ZrP2O6F2 in P-3m1, No. 164 was studied in HSE06, where its calculated E_g^dir equals 6.01 eV and its calculated band gap with SOC equals 6.01 eV.

Within r2SCAN, Ba3MoN4(100) in Pbca, No. 61 is found to have a surface energy σ of 0.6 J m-2.

The (102) surface of FeCo2 in P4/mmm was studied in RPBE, where its surface energy σ equals 2.2 J m-2.

Sr8YMn15Sb16 in Cm was studied in r2SCAN+rVV10, where its E_form equals -0.7 eV/atom.

Within r2SCAN, Nd2Co3Al9(100) in Cmcm, No. 63 (no spin) is found to have a surface energy σ of 1.6 J m-2.

Zn3Te2Se in Cc was studied in r2SCAN, where its atomic volume equals 27 Å^3/atom.

Within r2SCAN+U, NiSnO3 in R-3 is found to have a first-stage gravimetric O2 release capacity of 7.1 %.

Within r2SCAN, Zr2TlN(0001) in P63/mmc, No. 194 is found to have a surface energy σ of 1.7 J m-2.

ilmenite-type ZnGeO3 in R-3 was studied in r2SCAN, where its clamped-ion permittivity ε_∞ computed with the r2SCAN functional equals 4.01.

Within r2SCAN+rVV10, Ga2TeSe in R3m is found to have an E_form of -0.5 eV/atom.

Within DD-r2SCANH with spin-orbit coupling, AgAsO3 in R-3 is found to have an E_g^dir − E_g (DD-r2SCANH) of 0.00 eV.

Hf5Ge2Si2(010) in Pnma, No. 62 was studied in r2SCAN, where its r2SCAN molecular adsorption energy of H2O equals -1.19 eV.

Within r2SCAN, the (110) surface of L12 TaRh3 in Pm-3m (slab: large) is found to have a H2O adsorption energy using the regularized-restored SCAN (r²SCAN) functional of -0.73 eV, a NH3 adsorption energy using the regularized-restored SCAN (r²SCAN) functional of -1.05 eV and a r²SCAN relative adsorption energy ΔΔE_ads(H2O − NH3) of 0.316 eV.

Within r2SCAN, Tc2Ge(110) in I4/mmm, No. 139 is found to have a surface energy σ of 1.8 J m-2.

Within r2SCAN, Hf12TiN7F in P1 (no spin) is found to have an E_form of -1.4 eV/atom.

Ni6AlGe in Fm-3m, No. 225 was studied in r2SCAN, where its largest local moment equals 0.25 μ_B, its magnetization equals 0.16 T, its magnitude of the spin polarization at the Fermi level equals 67 % and its E(lowest non-FM order) − E(FM) equals 11 meV per magnetic atom.